DFT (r2SCAN) predicts that substitutional Pt on the Ti site (Pt_{Ti}) in C54 TiSi₂ (remark: not checked against measurements) has a lowest principal value of the elastic dipole (positive if it expands the crystal) of -3.9 eV, a middle principal value of the elastic dipole (positive if it expands the crystal) of -2.8 eV and a highest principal value of the elastic dipole (positive if it expands the crystal) of 2.1 eV.

scalar-relativistic Hartree-Fock predicts that an isolated pair of neutral Rb and Cd atoms (lowest electronic state found, relative to the separate atoms) (remark: not checked against measurements) has an interaction energy (1.3 Å apart) of 64.42 eV, an interaction energy (1.4 Å apart) of 45.21 eV, an interaction energy (1.5 Å apart) of 32.23 eV, an interaction energy (1.6 Å apart) of 23.33 eV, an interaction energy (1.8 Å apart) of 12.84 eV and an interaction energy (2 Å apart) of 7.555 eV.

PBEsol on HSE06 geometries predicts that interstitial C in wurtzite AlN (space group P63mc) (charge +3, spin 1/2, about C3v symmetry, nucleus: N with 4 Al at 1.83 to 1.91 Å, 3.41 Å from the atom with the most spin, mean of 3 alike) (remark: this charge is never the stable one; a lower, rearranged state exists) has an isotropic ¹⁴N hyperfine coupling a of 2.40 MHz, an axial ¹⁴N hyperfine coupling b (A∥ = a + 2b) of 0.48 MHz, a quadrupole coupling eQVzz/h of ¹⁴N of 0.14 MHz and a net spin on the atom (in its Voronoi cell) of 0.008 electrons.

HSE06 (partly with r2SCAN force constants) + T-matrix and Boltzmann transport gives substitutional Rh on the C site (Rh_{C}) in 4H-SiC (4H, C(k) site, q = +1, defect concentration 1×10²⁰ cm⁻³, free-carrier scattering neglected) (remark: the same calculation in r2SCAN missed its lab check on dopants that give free carriers; the defect's scattering is probably a little low; from a small supercell, whose images affect the defect strongly) a mean phonon-defect scattering rate from the force-constant change alone (2 THz) of 0.22 ns⁻¹, a mean phonon-defect scattering rate from the force-constant change alone (3 THz) of 1.3 ns⁻¹, a mean phonon-defect scattering rate from the force-constant change alone (4 THz) of 15 ns⁻¹, a mean phonon-defect scattering rate from the force-constant change alone (6 THz) of 39 ns⁻¹, a mean phonon-defect scattering rate from the force-constant change alone (8 THz) of 150 ns⁻¹ and a mean phonon-defect scattering rate from the force-constant change alone (12 THz) of 130 ns⁻¹.

BEEF-vdW on rescaled rev-vdW-DF2 geometries gives Al-doped Cu(110) (one substitutional dopant, site 3.7 Å below the surface) (remark: the same calculation in rev-vdW-DF2 missed its lab check on pure metals) a substitution energy (Al taken from solid Al, Cu returned to solid Cu) of -0.64 eV.

DFT (r2SCAN) gives diffusion of interstitial F in Al (space group Fm3̄m, No. 225) (F in 2-fold Al coordination at the rate-determining saddle point for three-dimensional diffusion) a shortest F-Al distance of 1.80 Å, a distance of F from the nearest ideal Al site of 1.41 Å and a length of F's hop of 1.99 Å.

DD-r2SCAN predicts that the Au–In complex (Au_{Si}–In_{Si}) in Si (overall spin moment 1 μB when the defect charge is +1, 2 μB when it is 0) (remark: the spin is unsure; such barriers missed their lab check, and real ones can be far lower) has a Marcus capture barrier (hole capture at charge 0) of 0.07 eV.

RPBE-D3//r2SCAN+rVV10 predicts that hydroxylated bixbyite Y₂O₃(111) (3.1 bridging OH per nm²) with adsorbed HF (not dissociated, surface concentration 0.52E14 cm-2) (remark: not checked against measurements; at best metastable, as a reacted form is lower in r2SCAN+rVV10; a bond of the surface opens) has an adsorption energy (negative if bound) of -0.51 eV.

HISS predicts that V_O + 2 H near the a-Al₂O₃/a-InGaZnO₄ interface (0.2 Å into the a-InGaZnO₄ from interface 1) (remark: one site in one model; the glass itself may hold the carrier; the passivant doesn't stay bonded at the defect; an unsure charge correction; its depth differs with its charge; the same calculation in HSE06 missed its lab check) has a transition level above valence band of amorphous InGaZnO4 (+4/+2) of 3.02 eV.

B2GP-PLYP-D3(BJ)//ωB97X-D3(BJ) gives the gas-phase DI channel e⁻ + WF₄Cl → 2e⁻ + WF₃Cl⁺ + F (remark: not checked against measurements) a thermochemical threshold energy at 0 K of 13.34 eV.

r2SCAN+rVV10 predicts that a (111) superlattice of perovskite SrTiO3 and LaAlO3 (1 and 1 cation planes in turn, stress-free, space group I-4, pseudocubic axes a ≤ b ≤ c) (remark: not checked against measurements; its symmetry isn't settled) has a lattice constant a of 3.826 Å, a lattice constant b of 3.826 Å, a lattice constant c of 3.851 Å, a volume per formula unit of 56.37 Å³ and a mean bond angle at the anions that join octahedra of 171.7 degrees.

DFT (r2SCAN) gives an H atom (neighbours In at 2.29 Å (which has 5 O); nearest O at 2.36 and 2.42 Å) with the most spin in its sphere at interstitial H (charge 0; as H on metal; nearest metals In at 2.3 Å, Ga at 3.1 Å, In at 3.1 Å, Zn at 3.2 Å and In at 3.2 Å) in amorphous InGaZnO₄ with a low mass density of 5.24 g cm⁻³ (remark: a learned potential made the glass; this form is never the stable one in HSE06) a net s spin on the atom (in its PAW sphere) of 0.322 electrons.